crystal, symmetry, system, theory, remark, result
Pd3Ni3GeSi2, Pm, +1.5% uniaxial strain along [100], DFT (PBEsol), -, distance from nickel to the furthest atom in its first coordination sphere 2.835 angstrom; average strain perpendicular to the loading direction -0.635 %
orthorhombic MnFePtNi5, Immm, -, DFT (PBEsol), -, distance from nickel to the furthest atom in its first coordination sphere 2.532 angstrom
orthorhombic Ni2InSb, Pmn21, -, DFT (PBE), -, distance from nickel to the furthest atom in its first coordination sphere 2.948 angstrom
Ni2Si, Pnma, +1% uniaxial strain along [001], DFT (PBEsol), -, distance from nickel to the furthest atom in its first coordination sphere 2.689 angstrom; average strain perpendicular to the loading direction -0.353 %
triclinic Li2NiW2O8, P-1, under biaxial strain of -1.5% in the (010) plane, DFT (PBEsol), -, distance from nickel to the furthest atom in its first coordination sphere 2.103 angstrom; strain along the (010) plane normal 1.181 %
FeCo2NiB2, Cm, "+2% biaxial strain in the (001) plane, other dimensions held", DFT (PBE), doubtful, distance from nickel to the furthest atom in its first coordination sphere 2.735 angstrom
FeCoPdNi, Pmmm, +1.5% biaxial strain in the (100) plane, DFT (PBEsol), -, distance from nickel to the furthest atom in its first coordination sphere 2.610 angstrom; strain along the (100) plane normal -1.861 %
monoclinic TiMo2NiSi4, Pm, uniaxial strain ε = -3% along [100], DFT (PBE), -, distance from nickel to the furthest atom in its first coordination sphere 2.588 angstrom; average strain perpendicular to the loading direction 1.141 %
Pt3NiSi4, Pmc21, -0.75% biaxial strain in the (001) plane, DFT (PBE), -, distance from nickel to the furthest atom in its first coordination sphere 2.860 angstrom; strain along the (001) plane normal 0.726 %
orthorhombic Ni4GeSi3, Amm2, under biaxial strain of +0.75% in the (001) plane, r2SCAN meta-GGA, -, distance from nickel to the furthest atom in its first coordination sphere 2.994 angstrom; strain along the (001) plane normal -0.424 %
orthorhombic CoNi3Si8, Cmmm, under biaxial strain of +0.5% in the (001) plane, DFT (PBEsol), -, distance from nickel to the furthest atom in its first coordination sphere 2.346 angstrom; strain along the (001) plane normal -0.338 %
monoclinic PtNiGeSi, P21, uniaxial strain ε = -0.75% along [100], DFT (PBE), -, distance from nickel to the furthest atom in its first coordination sphere 3.038 angstrom; average strain perpendicular to the loading direction 0.375 %
orthorhombic CoNiSi2, Pmc21, under biaxial strain of -0.8% in the (001) plane, DFT (PBEsol), -, distance from nickel to the furthest atom in its first coordination sphere 2.698 angstrom; strain along the (001) plane normal 0.768 %
orthorhombic FeNiB, Fmmm, -, DFT (PBE), -, distance from nickel to the furthest atom in its first coordination sphere 2.707 angstrom
PdNi2, C2/c, -0.8% biaxial strain in the (010) plane, DFT (PBEsol), -, distance from nickel to the furthest atom in its first coordination sphere 2.661 angstrom; strain along the (010) plane normal 0.691 %
monoclinic CoNiGeSi, P21/m, under biaxial strain of -1% in the (010) plane, DFT (PBEsol), -, distance from nickel to the furthest atom in its first coordination sphere 2.724 angstrom; strain along the (010) plane normal 1.689 %
monoclinic PdNiGe2, P21/m, under biaxial strain of +3% in the (001) plane, DFT-LDA, -, distance from nickel to the furthest atom in its first coordination sphere 2.940 angstrom; strain along the (001) plane normal -3.604 %
orthorhombic La3Ni4Si4, Immm, under biaxial strain of +1% in the (001) plane, DFT (PBEsol), -, distance from nickel to the furthest atom in its first coordination sphere 2.362 angstrom; strain along the (001) plane normal -0.960 %
FePtNi2, Pmmm, +1.6% biaxial strain in the (001) plane, DFT (PBEsol), -, distance from nickel to the furthest atom in its first coordination sphere 2.705 angstrom; strain along the (001) plane normal -1.454 %
monoclinic Zr2PtNiSi4, Pm, under biaxial strain of -1% in the (001) plane, DFT (PBE), -, distance from nickel to the furthest atom in its first coordination sphere 2.663 angstrom; strain along the (001) plane normal 1.135 %
orthorhombic Fe2Co3Ni3, Pmmm, under biaxial strain of +1.5% in the (001) plane, DFT (PBE), -, distance from nickel to the furthest atom in its first coordination sphere 2.534 angstrom; strain along the (001) plane normal -1.683 %
MnFe2Co4Ni5, Pmm2, +1.6% biaxial strain in the (001) plane, DFT (PBE), -, distance from nickel to the furthest atom in its first coordination sphere 2.546 angstrom; strain along the (001) plane normal -1.947 %
orthorhombic NiGe, Pnma, +0.75% biaxial strain in the (001) plane, DFT (PBE), -, distance from nickel to the furthest atom in its first coordination sphere 2.817 angstrom; strain along the (001) plane normal -0.832 %
orthorhombic MgCo3Ni3Sn6, Cmm2, -, DFT (PBEsol), -, distance from nickel to the furthest atom in its first coordination sphere 2.732 angstrom
orthorhombic Ni3AgAl4, Cmmm, under biaxial strain of -1.5% in the (001) plane, DFT (PBEsol), -, distance from nickel to the furthest atom in its first coordination sphere 3.033 angstrom; strain along the (001) plane normal 2.162 %
monoclinic Li2NiAlO4, C2/m, under biaxial strain of -0.75% in the (001) plane, DFT (PBEsol), -, distance from nickel to the furthest atom in its first coordination sphere 1.960 angstrom; strain along the (001) plane normal 0.450 %
orthorhombic Hf2CoNi3Si4, C222, under biaxial strain of -1.5% in the (001) plane, DFT (PBE), -, distance from nickel to the furthest atom in its first coordination sphere 2.254 angstrom; strain along the (001) plane normal 1.411 %
orthorhombic PtNiSi2, Pmn21, uniaxial strain ε = +2% along [100], DFT (PBEsol), -, distance from nickel to the furthest atom in its first coordination sphere 2.803 angstrom; average strain perpendicular to the loading direction -0.784 %
Ni3Sn4, C2/m, +0.5% biaxial strain in the (001) plane, DFT (PBEsol), -, distance from nickel to the furthest atom in its first coordination sphere 2.738 angstrom; strain along the (001) plane normal -0.434 %
orthorhombic RuNiGe2, Pmc21, -, r2SCAN meta-GGA, -, distance from nickel to the furthest atom in its first coordination sphere 2.482 angstrom
orthorhombic Rh2Co4Ni, Imm2, -, DFT (PBE), -, distance from nickel to the furthest atom in its first coordination sphere 2.780 angstrom
orthorhombic NiCuAl2, Imm2, uniaxial strain ε = +0.5% along [001], DFT (PBEsol), -, distance from nickel to the furthest atom in its first coordination sphere 2.803 angstrom